Sn5GeC4 (Imm2)
functional: r2SCAN meta-GGA
mass density: 6.552 g cm⁻³
mean distance to the closest neighbouring atom: 2.192 Å
lattice constant a: 3.684 Å
b lattice parameter: 18.45 Å
length of lattice vector c: 5.328 Å
C–neighbour distance averaged over the 4 closest atoms: 2.209 Å

Ca₂AgZn₂ (Immm)
functional: r2SCAN meta-GGA
mass density: 4.611 g cm⁻³
mean distance to the closest neighbouring atom: 2.825 Å
lattice constant a: 4.681 Å
b lattice parameter: 5.204 Å
length of lattice vector c: 9.425 Å
average of the 4 shortest interatomic distances from the Ag site: 2.693 Å